DFT results

| Formula | Space group | Case | Method | Density of electronic states g(E) within roughly 0.4 eV on either side of the Fermi level [states/eV per atom] |
|---|---|---|---|---|
| Zn2Mg5Sr | Immm | neutral Mg-site vacancy (9-fold site), 24-atom cell | DFT-PBEsol | 0.489 |